DFT results

Compound, Symmetry, Functional, Remark, Mixing enthalpy with respect to P4/mmm Ru₂CuAl₃ and P4/mmm Pt₂CuAl₃ [meV/atom]
Al₆Cu₂Pt₃Ru, "I4mm, No. 107", HISS, doubtful: the cell and its end members may not have kept one structure, -14.30